tetragonal Ti2TaGe2 (space group P4/mbm)
functional: LAK
density of states within about 0.4 eV of the Fermi level: 0.434 states/eV per atom

orthorhombic Y2Ni4AlSi3 (space group C222)
functional: r²SCAN+SOC
density of states within about 0.4 eV of the Fermi level: 0.562 states/eV per atom

tetragonal Mg3Zr (space group P4/mmm), neutral Kr interstitial, 48-site supercell
functional: DFT (LDA)
density of states within about 0.4 eV of the Fermi level: 0.599 states/eV per atom

cubic Ta3Sn (space group Pm-3n), As-on-Sn substitution, 1/8 substitution
functional: DFT-r2SCAN
density of states within about 0.4 eV of the Fermi level: 0.862 states/eV per atom

tetragonal Mg2Y3 (space group P4/mmm), neutral Y-on-Mg antisite (site 1 of 2), 40-site supercell
functional: DFT-HSE06
density of states within about 0.4 eV of the Fermi level: 0.991 states/eV per atom

trigonal NiAl (space group P-3m1)
functional: DFT-r2SCAN
remark: doubtful: a missing or small moment may come from starting with too little spin, or none
density of states within about 0.4 eV of the Fermi level: 1.049 states/eV per atom

ZrFeNiSi2 (space group I-4m2)
functional: DFT-HSE06
density of states within about 0.4 eV of the Fermi level: 0.322 states/eV per atom

Pt3Ni5 (space group Cmmm)
functional: DFT-PBEsol
density of states within about 0.4 eV of the Fermi level: 1.536 states/eV per atom
spin polarisation near the Fermi level: -40.91 %
largest spin moment on one atom: 0.660 μB

HfRhNiZn (space group I-4m2), Zr substituting for Hf, 1 in 8
functional: rVV10
density of states within about 0.4 eV of the Fermi level: 0.407 states/eV per atom

YZr4O9 (space group P1)
functional: vdW-DF-cx
density of states within about 0.4 eV of the Fermi level: 0.310 states/eV per atom

trigonal FeAl6Ge2 (space group P31m)
functional: HISS
remark: doubtful
density of states within about 0.4 eV of the Fermi level: 0.205 states/eV per atom

orthorhombic AgSn5 (space group Fmmm)
functional: rev-vdW-DF2
density of states within about 0.4 eV of the Fermi level: 0.438 states/eV per atom

tetragonal PdNi2Si2 (space group P4/mbm), neutral Si vacancy defect, 30-site supercell
functional: MGGAC
density of states within about 0.4 eV of the Fermi level: 0.295 states/eV per atom

AsP2S6 (space group P-31m)
functional: r²SCAN+D3(BJ)
density of states within about 0.4 eV of the Fermi level: 0.330 states/eV per atom
shear modulus (Hill average): 22.32 GPa
Young's modulus (Hill average): 57.22 GPa
energy of mixing from AsS2 and PS2 in the P-3m1 structure: -16.53 meV/atom
Poisson's ratio (Hill average): 0.281

hexagonal TaSnSe2 (space group P6_3/mmc), neutral B interstitial, 32-site supercell
functional: DFT-PBEsol
remark: doubtful: the cells may differ in a second way, such as a distortion that only some of them made, so their differences needn't come from the stated change
density of states within about 0.4 eV of the Fermi level: 0.262 states/eV per atom

tetragonal BaZn3Ga4 (space group P4/mmm), neutral Ga vacancy defect, 32-site supercell
functional: DFT-PBEsol
density of states within about 0.4 eV of the Fermi level: 0.433 states/eV per atom

tetragonal LaScGa2 (space group P4/mmm), Li-on-Ga substitution, 25% Li-doped
functional: optPBE-vdW
density of states within about 0.4 eV of the Fermi level: 0.728 states/eV per atom

monoclinic Ni3Sn2 (space group C2/m), Al-on-Sn substitution (6-fold site), 1/12 substitution
functional: DFT-HSE06
density of states within about 0.4 eV of the Fermi level: 0.392 states/eV per atom

Sn4S3Se2Te3 (space group P3m1), neutral Se vacancy (site 2 of 2), 36-atom cell
functional: DFT (LDA)
density of states within about 0.4 eV of the Fermi level: 0.294 states/eV per atom

Cr3Si-type V3Ge
functional: WC
density of states within about 0.4 eV of the Fermi level: 1.299 states/eV per atom

rhombohedral ScFe3 (space group R-3m), Al-on-Fe substitution (site 2 of 3), 2.78% Al-doped
functional: DFT-r2SCAN
density of states within about 0.4 eV of the Fermi level: 0.725 states/eV per atom
spin polarisation near the Fermi level: -49.08 %
net spin moment of the cell: 71.53 μB
largest spin moment on one atom: 2.655 μB

tetragonal ScAu4 (space group I4/m)
functional: DFT-r2SCAN
density of states within about 0.4 eV of the Fermi level: 0.263 states/eV per atom
shear modulus (Hill average): 44.96 GPa
Young's modulus (Hill average): 122.1 GPa
elastic constant C11: 183.8 GPa
elastic constant C12: 119.9 GPa
elastic constant C13: 125.1 GPa

AgCu2 (space group I4/mmm)
functional: DFT-r2SCAN
density of states within about 0.4 eV of the Fermi level: 0.275 states/eV per atom

tetragonal V3B2 (space group P4/mbm), Cu-on-vanadium substitution (6-fold site), 8.33% Cu-doped
functional: DFT-HSE06
density of states within about 0.4 eV of the Fermi level: 0.296 states/eV per atom